Relaxed structures from a DFT study of Si on Ge's site next to Si on Ge's site in Ge (Fd-3m); at the measured lattice

They can include metastable forms, forms that only their symmetry keeps from distorting, and reference structures, such as a clean host or a free molecule. Many lattices were held, and may come from another functional. Learned potentials proposed many of the starting structures, and made any amorphous part.

A supercell with the defect (62 Ge and 2 Si atoms), relaxed in r2SCAN:
64
Lattice="-11.3141 0.0001 0 -0.0001 11.3155 0 0 0 -11.3156" pbc="T T T"
Ge -10.638 0.685 -10.635
Ge -4.944 0.709 -10.614
Ge -7.781 3.533 -10.609
Ge -2.121 3.528 -10.615
Ge -10.607 6.365 -10.608
Ge -4.945 6.369 -10.61
Ge -7.779 9.194 -10.609
Ge -2.092 9.227 -10.641
Ge -6.362 2.122 -9.197
Ge -0.708 2.115 -9.201
Ge -3.534 4.948 -9.199
Ge -9.192 4.951 -9.194
Ge -6.363 7.78 -9.194
Ge -0.706 7.791 -9.205
Ge -9.203 10.608 -9.206
Ge -3.527 10.61 -9.204
Ge -7.784 0.705 -7.782
Ge -2.123 0.706 -7.779
Ge -10.609 3.531 -7.783
Ge -4.951 3.536 -7.78
Ge -7.779 6.364 -7.779
Ge -2.122 6.368 -7.783
Ge -10.607 9.193 -7.78
Ge -4.946 9.195 -7.784
Ge -9.197 2.121 -6.361
Ge -3.535 2.123 -6.365
Ge -0.707 4.947 -6.361
Ge -6.364 4.952 -6.366
Ge -9.192 7.78 -6.365
Ge -3.534 7.785 -6.362
Ge -6.359 10.61 -6.362
Ge -0.706 10.609 -6.365
Ge -7.78 3.535 -4.95
Ge -4.95 6.365 -4.95
Ge -10.616 0.706 -4.941
Ge -4.94 0.708 -4.938
Ge -2.123 3.525 -4.939
Ge -10.609 6.368 -4.945
Ge -7.781 9.194 -4.947
Ge -2.121 9.201 -4.943
Ge -6.364 2.122 -3.536
Ge -0.736 2.089 -3.503
Ge -9.198 4.947 -3.535
Ge -3.535 4.951 -3.537
Ge -6.362 7.783 -3.536
Ge -0.708 7.787 -3.529
Ge -9.199 10.607 -3.531
Ge -3.505 10.63 -3.509
Ge -7.781 0.706 -2.121
Si -2.107 0.68 -2.096
Ge -10.616 3.526 -2.121
Ge -4.94 3.524 -2.122
Ge -7.784 6.367 -2.12
Ge -2.123 6.364 -2.121
Ge -10.638 9.221 -2.1
Ge -4.944 9.199 -2.123
Ge -9.198 2.117 -0.705
Ge -3.505 2.095 -0.729
Ge -6.358 4.948 -0.709
Ge -0.706 4.951 -0.708
Ge -9.203 7.792 -0.707
Ge -3.527 7.79 -0.708
Ge -6.362 10.61 -0.708
Si -0.722 10.635 -0.733

A supercell with the defect (62 Ge and 2 Si atoms), relaxed in HSE06:
64
Lattice="-11.3141 0.0001 0 -0.0001 11.3155 0 0 0 -11.3156" pbc="T T T"
Ge -10.638 0.685 -10.635
Ge -4.944 0.709 -10.614
Ge -7.781 3.533 -10.609
Ge -2.121 3.528 -10.615
Ge -10.607 6.365 -10.608
Ge -4.945 6.369 -10.61
Ge -7.779 9.194 -10.609
Ge -2.092 9.227 -10.641
Ge -6.362 2.122 -9.197
Ge -0.708 2.115 -9.201
Ge -3.534 4.948 -9.199
Ge -9.192 4.951 -9.194
Ge -6.363 7.78 -9.194
Ge -0.706 7.791 -9.205
Ge -9.203 10.608 -9.206
Ge -3.527 10.61 -9.204
Ge -7.784 0.705 -7.782
Ge -2.123 0.706 -7.779
Ge -10.609 3.531 -7.783
Ge -4.951 3.536 -7.78
Ge -7.779 6.364 -7.779
Ge -2.122 6.368 -7.783
Ge -10.607 9.193 -7.78
Ge -4.946 9.195 -7.784
Ge -9.197 2.121 -6.361
Ge -3.535 2.123 -6.365
Ge -0.707 4.947 -6.361
Ge -6.364 4.952 -6.366
Ge -9.192 7.78 -6.365
Ge -3.534 7.785 -6.362
Ge -6.359 10.61 -6.362
Ge -0.706 10.609 -6.365
Ge -7.78 3.535 -4.95
Ge -4.95 6.365 -4.95
Ge -10.616 0.706 -4.941
Ge -4.94 0.708 -4.938
Ge -2.123 3.525 -4.939
Ge -10.609 6.368 -4.945
Ge -7.781 9.194 -4.947
Ge -2.121 9.201 -4.943
Ge -6.364 2.122 -3.536
Ge -0.736 2.089 -3.503
Ge -9.198 4.947 -3.535
Ge -3.535 4.951 -3.537
Ge -6.362 7.783 -3.536
Ge -0.708 7.787 -3.529
Ge -9.199 10.607 -3.531
Ge -3.505 10.63 -3.509
Ge -7.781 0.706 -2.121
Si -2.107 0.68 -2.096
Ge -10.616 3.526 -2.121
Ge -4.94 3.524 -2.122
Ge -7.784 6.367 -2.12
Ge -2.123 6.364 -2.121
Ge -10.638 9.221 -2.1
Ge -4.944 9.199 -2.123
Ge -9.198 2.117 -0.705
Ge -3.505 2.095 -0.729
Ge -6.358 4.948 -0.709
Ge -0.706 4.951 -0.708
Ge -9.203 7.792 -0.707
Ge -3.527 7.79 -0.708
Ge -6.362 10.61 -0.708
Si -0.722 10.635 -0.733

A supercell with the defect (62 Ge and 2 Si atoms), relaxed in PBEsol:
64
Lattice="-11.3141 0.0001 0 -0.0001 11.3155 0 0 0 -11.3156" pbc="T T T"
Ge -10.638 0.686 -10.635
Ge -4.945 0.709 -10.612
Ge -7.781 3.533 -10.608
Ge -2.121 3.529 -10.614
Ge -10.608 6.365 -10.608
Ge -4.947 6.368 -10.609
Ge -7.78 9.194 -10.609
Ge -2.095 9.226 -10.64
Ge -6.361 2.123 -9.196
Ge -0.708 2.116 -9.2
Ge -3.535 4.948 -9.198
Ge -9.192 4.952 -9.195
Ge -6.364 7.781 -9.195
Ge -0.706 7.79 -9.204
Ge -9.202 10.609 -9.206
Ge -3.528 10.61 -9.203
Ge -7.784 0.705 -7.782
Ge -2.124 0.706 -7.779
Ge -10.608 3.532 -7.782
Ge -4.951 3.535 -7.778
Ge -7.78 6.364 -7.779
Ge -2.122 6.367 -7.782
Ge -10.608 9.193 -7.78
Ge -4.947 9.194 -7.783
Ge -9.196 2.122 -6.362
Ge -3.535 2.123 -6.365
Ge -0.707 4.948 -6.362
Ge -6.363 4.952 -6.366
Ge -9.192 7.781 -6.366
Ge -3.535 7.784 -6.362
Ge -6.359 10.61 -6.363
Ge -0.705 10.61 -6.366
Ge -10.615 0.706 -4.942
Ge -4.94 0.706 -4.939
Ge -7.779 3.535 -4.95
Ge -2.122 3.525 -4.94
Ge -10.608 6.368 -4.946
Ge -4.951 6.364 -4.95
Ge -7.781 9.193 -4.948
Ge -2.121 9.199 -4.944
Ge -6.363 2.122 -3.536
Ge -0.734 2.09 -3.504
Ge -9.196 4.948 -3.536
Ge -3.535 4.95 -3.537
Ge -6.361 7.782 -3.537
Ge -0.708 7.787 -3.53
Ge -9.197 10.607 -3.532
Ge -3.505 10.629 -3.51
Ge -7.781 0.706 -2.12
Si -2.106 0.681 -2.096
Ge -10.615 3.527 -2.121
Ge -4.94 3.524 -2.121
Ge -7.784 6.367 -2.12
Ge -2.124 6.364 -2.121
Ge -10.638 9.22 -2.101
Ge -4.946 9.198 -2.123
Ge -9.197 2.118 -0.705
Ge -3.504 2.095 -0.728
Ge -6.359 4.949 -0.709
Ge -0.705 4.952 -0.708
Ge -9.202 7.792 -0.708
Ge -3.528 7.789 -0.708
Ge -6.362 10.61 -0.708
Si -0.723 10.635 -0.733

A supercell with the defect (62 Ge and 2 Si atoms), relaxed in RPBE:
64
Lattice="-11.3141 0.0001 0 -0.0001 11.3155 0 0 0 -11.3156" pbc="T T T"
Ge -10.643 0.683 -10.64
Ge -4.944 0.709 -10.613
Ge -7.781 3.533 -10.608
Ge -2.121 3.529 -10.615
Ge -10.608 6.366 -10.608
Ge -4.946 6.369 -10.609
Ge -7.78 9.194 -10.609
Ge -2.09 9.231 -10.646
Ge -6.361 2.123 -9.196
Ge -0.708 2.115 -9.201
Ge -3.535 4.948 -9.199
Ge -9.192 4.952 -9.195
Ge -6.364 7.781 -9.195
Ge -0.708 7.792 -9.206
Ge -9.205 10.61 -9.208
Ge -3.527 10.609 -9.204
Ge -7.784 0.705 -7.782
Ge -2.124 0.706 -7.779
Ge -10.608 3.532 -7.783
Ge -4.95 3.535 -7.778
Ge -7.779 6.364 -7.779
Ge -2.122 6.368 -7.783
Ge -10.608 9.193 -7.78
Ge -4.946 9.194 -7.783
Ge -9.196 2.121 -6.361
Ge -3.535 2.122 -6.364
Ge -0.707 4.948 -6.362
Ge -6.363 4.952 -6.366
Ge -9.192 7.78 -6.366
Ge -3.535 7.784 -6.362
Ge -6.358 10.61 -6.362
Ge -0.705 10.61 -6.366
Ge -10.616 0.707 -4.94
Ge -4.938 0.706 -4.937
Ge -7.778 3.535 -4.95
Ge -2.121 3.524 -4.938
Ge -10.608 6.368 -4.946
Ge -4.95 6.364 -4.95
Ge -7.782 9.193 -4.948
Ge -2.121 9.2 -4.943
Ge -6.363 2.121 -3.535
Ge -0.738 2.084 -3.498
Ge -9.197 4.947 -3.535
Ge -3.535 4.95 -3.536
Ge -6.361 7.782 -3.536
Ge -0.708 7.787 -3.53
Ge -9.198 10.606 -3.531
Ge -3.5 10.632 -3.505
Ge -7.781 0.706 -2.121
Si -2.103 0.677 -2.092
Ge -10.616 3.526 -2.121
Ge -4.938 3.522 -2.12
Ge -7.785 6.368 -2.12
Ge -2.124 6.364 -2.121
Ge -10.643 9.225 -2.098
Ge -4.945 9.199 -2.124
Ge -9.198 2.117 -0.705
Ge -3.5 2.09 -0.731
Ge -6.358 4.948 -0.709
Ge -0.705 4.952 -0.708
Ge -9.205 7.794 -0.709
Ge -3.527 7.79 -0.708
Ge -6.362 10.61 -0.708
Si -0.726 10.639 -0.737
